Computed values

* ZrV3O9 (Cc, No. 9): r2SCAN+U closest V–O contact distance 1.68 Å, closest Zr–O contact distance 2.07 Å
* monoclinic sodium hexafluorovanadate(III): r2SCAN+U rms displacement of Na along the a axis at 298 K 0.126 Å, RMS atomic displacement (Na, b axis, 298 K) 0.114 Å, square root of the c-axis mean-square displacement (MSD) of Na at 298 K 0.143 Å, rms displacement of V along the a axis at 298 K 0.088 Å, RMS atomic displacement (V, b axis, 298 K) 0.083 Å, square root of the c-axis mean-square displacement (MSD) of V at 298 K 0.091 Å
* Sr4Bi2O (P21/m): HSE06 with spin–orbit coupling Seebeck coefficient α without doping (third most conductive axis, T = 300 K) -190 μV K⁻¹, Seebeck coefficient α without doping (third most conductive axis, T = 600 K) -26 μV K⁻¹, Seebeck coefficient α without doping (third most conductive axis, T = 900 K) 43 μV K⁻¹
* ordered Ba0.2Sr0.8Te (I4/mmm, No. 139): r2SCAN with spin–orbit coupling Seebeck coefficient at zero doping and 900 K with 1/τ(E) ∝ DOS(E) -396 μV K⁻¹